Simulation summary

| crystal | space group | theory | result |
|---|---|---|---|
| orthorhombic Al5As3S3 | Pmm2, orthorhombic | HSE06 | theoretical lowest direct bandgap 2.30 eV; theoretical electronic band gap E_g with SOC included 2.29 eV |
| orthorhombic Pt5Al3 intermetallic | Pbam, orthorhombic | r2SCAN | incompressibility 221 GPa |
| monoclinic copper chromium zirconium sulfide CuCrZrS4 | P2, monoclinic | r2SCAN | net spin moment 0.00 μB per atom |
| tungsten bronze K2LaNb5O15 | - | r2SCAN | zz component of the K electric-field-gradient tensor in its principal axis system 1.58 ×10²¹ V/m²; asymmetry parameter η of the K EFG tensor 0.51; absolute value of eQV_zz/h at the potassium nucleus 2.31 MHz; highest K NQR frequency 1.20 MHz; zz component of the La electric-field-gradient tensor in its principal axis system 1.08 ×10²¹ V/m²; asymmetry parameter η of the La EFG tensor 0.00 |
| monoclinic C4H8Cd3N6O10S2 | P2_1/c, monoclinic | r²SCAN+rVV10 | zz component of the S electric-field-gradient tensor in its principal axis system -2.03 ×10²¹ V/m²; asymmetry parameter η of the S EFG tensor 0.82; absolute value of eQV_zz/h at the sulfur nucleus 3.41 MHz; highest S NQR frequency 1.89 MHz |
| tetragonal titanium palladium phosphide Ti5Pd4P4 | I4/m, tetragonal | r2SCAN | formation enthalpy -1.02 eV/atom |
| monoclinic sodium thallium scandium chloride NaTl2ScCl6 | P2_1/c, monoclinic | r²SCAN+rVV10 | volume 26.3 Å³ per atom |
| orthorhombic Sc2Cu3 intermetallic | Fdd2, orthorhombic | r2SCAN | average atomic basin volume of scandium from Bader analysis 12.0 Å3; average atomic basin volume of copper from Bader analysis 18.9 Å3 |
| orthorhombic LiCN | Pnma, orthorhombic | r2SCAN | zz component of the N electric-field-gradient tensor in its principal axis system -7.53 ×10²¹ V/m²; asymmetry parameter η of the N EFG tensor 0.04; absolute value of eQV_zz/h at the nitrogen nucleus 3.72 MHz; highest N NQR frequency 2.83 MHz |
| La2Ni9Ga | Cmmm | r2SCAN | volume 14.3 Å³ per atom |
| tetragonal tantalum boride Ta2B | I4/mcm, tetragonal | r2SCAN | elastic modulus c11 527 GPa; elastic modulus c12 103 GPa; elastic modulus c13 156 GPa; elastic modulus c33 463 GPa; elastic modulus c44 202 GPa; elastic modulus c66 202 GPa |
| MnRu2 | C2/m | r2SCAN | elastic modulus c44 145 GPa; elastic modulus c55 124 GPa; elastic modulus c66 109 GPa; elastic modulus c15 -24.9 GPa; elastic modulus c25 13.7 GPa; elastic modulus c35 4.0 GPa |
| orthorhombic Ag2CdSiTe2Se2 | Fmm2, orthorhombic | r²SCAN+rVV10 | m_e* 0.12 m0 |
| Sr2Cu4GeAs3 | P-4m2 | r2SCAN | unscreened intraband plasma energy 3.03 eV; minimum Drude plasma frequency over polarization directions 2.19 eV; ħω of the lowest plasmon 14.59 eV; solar energy absorption of an opaque layer 48 %; visible light transmittance of a 10 nm film 53 %; hyperbolic window width 0.20 eV |
| tetragonal Ca2IrCu intermetallic | P4/mmm, tetragonal | r2SCAN | worst-axis ρ_0λ 21.1 ×10⁻¹⁶ Ω m² |
| Ac3AsS5Cl2 | Cc | r²SCAN+rVV10 | theoretical E_gap 2.69 eV |